Calculated properties

At the r²SCAN level, a neutral calcium vacancy in CaMgF4 (space group C2/c, No. 15) (24-atom cell) shows a net spin moment of the cell of 2 μB and a largest spin moment on one atom of 0.489 μB.
At the r²SCAN level, a neutral aluminum-on-vanadium antisite in aluminium vanadate (space group Pnc2, No. 30) (24-atom cell, from the pure elements) shows a formation energy of 2.48 eV.